DFT results

formula  space group  experiment  method  remark  energy of formation [eV/atom]
V13Cu3  P4/mmm, No. 123  -  DFT (LDA)  doubtful: it includes the strain energy of another functional's geometry  0.08
monoclinic HfO2  P21/c  formation enthalpy -1144.7 kJ/mol (monoclinic, 298 K)  DFT-PBEsol  -  -3.63
ordered Al0.25In0.75P  P-43m, No. 215  -  DFT-PBEsol  -  -0.30
TiCrC2  R-3m  -  DFT-PBEsol  -  -0.44